With DD-r2SCANH with spin-orbit coupling, we obtain for NaIOF₄ (I4, no. 79) an offset of the lowest direct gap above the band gap computed with DD-r²SCANH of 0.12 eV. With DD-r2SCANH with spin-orbit coupling, we obtain for Tl2MgS2 (P-3m1) an offset of the lowest direct gap above the band gap computed with DD-r²SCANH of 1.18 eV. Calculations on CsMoO₂(AsO₄) (Fddd, no. 70) with DD-r2SCANH with spin-orbit coupling yield an offset of the lowest direct gap above the band gap computed with DD-r²SCANH of 0.00 eV. Calculations on 6H-PbI₂ (P3m1, no. 156) with DD-r2SCANH with spin-orbit coupling yield an offset of the lowest direct gap above the band gap computed with DD-r²SCANH of 0.00 eV. With DD-r2SCANH with spin-orbit coupling, we obtain for Zr3SiO8 (I-42m) an offset of the lowest direct gap above the band gap computed with DD-r²SCANH of 0.19 eV. With DD-r2SCANH with spin-orbit coupling, we obtain for Zn₃SeS₂ (Pmn2₁, no. 31) an offset of the lowest direct gap above the band gap computed with DD-r²SCANH of 0.00 eV. Calculations on Ba2YTiO5(OH) (Cm) with DD-r2SCANH with spin-orbit coupling yield an offset of the lowest direct gap above the band gap computed with DD-r²SCANH of 0.03 eV. Calculations on RbTlH₂S₂ (Pm, no. 6) with DD-r2SCANH with spin-orbit coupling yield an offset of the lowest direct gap above the band gap computed with DD-r²SCANH of 0.55 eV. Calculations on CsI (Fm-3m) with DD-r2SCANH with spin-orbit coupling yield an offset of the lowest direct gap above the band gap computed with DD-r²SCANH of 0.00 eV. Calculations on AlRhO₃ (P6₃/mmc, no. 194) with DD-r2SCANH with spin-orbit coupling yield an offset of the lowest direct gap above the band gap computed with DD-r²SCANH of 0.11 eV. With DD-r2SCANH with spin-orbit coupling, we obtain for CsCaBr3 (Pnma) an offset of the lowest direct gap above the band gap computed with DD-r²SCANH of 0.00 eV. Calculations on Ba₂LuSbO₆ (Fm3̄m, no. 225) with DD-r2SCANH with spin-orbit coupling yield an offset of the lowest direct gap above the band gap computed with DD-r²SCANH of 0.00 eV. With DD-r2SCANH with spin-orbit coupling, we obtain for Cs₂KCuO₂ (P4₂/mnm, no. 136) an offset of the lowest direct gap above the band gap computed with DD-r²SCANH of 0.08 eV. Calculations on SrCaAl4Se8 (P422) with DD-r2SCANH with spin-orbit coupling yield an offset of the lowest direct gap above the band gap computed with DD-r²SCANH of 0.00 eV. With DD-r2SCANH with spin-orbit coupling, we obtain for RbNbWO6 (Cc) an offset of the lowest direct gap above the band gap computed with DD-r²SCANH of 0.12 eV. With DD-r2SCANH, we obtain for Ca2PCl (R-3m) an offset of the lowest direct gap above the band gap computed with DD-r²SCANH of 0.37 eV.